CoPt3Ge2Si2 (space group Pm); PET-OMat-S (machine-learned potential) (remark: without LO-TO splitting); highest-frequency Γ mode without LO–TO splitting 413 cm^-1